| Compound | Case | Functional | Remark | Shorter of the two reacting Mo-Cl distances at the TS [Å] | TS Mo···Cl distance, longer reacting contact [Å] |
|---|---|---|---|---|---|
| bare Mo(110) surface | reaction MoO2Cl2 → MoO2Cl* + Cl* at a full inhibitor layer of trimethoxy(phenyl)silane (bound by SiPh(OMe)3 → SiC9H13O3* + ½ H2; 1.3 per nm²), 1.54 nm² periodic slab model | r2SCAN+rVV10 | an unconfirmed saddle | 2.54 | 2.81 |